Computed values

With r2SCAN+rVV10, we obtain for scandium chloride (R-3) a bulk modulus of 17 GPa. Calculations on Ti3Pd2Zn (P4mm) with DFT (r2SCAN) yield a bulk modulus of 146 GPa. Calculations on VFeAl (I4mm) with DFT (r2SCAN) yield a bulk modulus of 125 GPa. Calculations on CsGaSe3 (P21/c) with r2SCAN+rVV10 yield a bulk modulus of 15 GPa. With r2SCAN+rVV10, we obtain for C16H14CdO7 (P-1) a bulk modulus of 28 GPa. Calculations on CaFe2O4-type BaDy2S4 with r2SCAN+rVV10 yield a bulk modulus of 67 GPa. With DFT (r2SCAN), we obtain for Sc4GeAsTe2 (P2/m) a bulk modulus of 76 GPa. With DFT (r2SCAN), we obtain for Cs3Mo2O6F3 (P63/mmc) a bulk modulus of 24 GPa. Calculations on LaPtSi (I41md) with DFT (r2SCAN) yield a bulk modulus of 115 GPa. Calculations on silicon monotelluride (Cmc21) with r2SCAN+rVV10 yield a bulk modulus of 28 GPa. Calculations on ScZrSe2 (Imm2) with DFT (r2SCAN) yield a bulk modulus of 104 GPa. With DFT (r2SCAN), we obtain for Sc5Mg3 (P4/mmm) a bulk modulus of 52 GPa.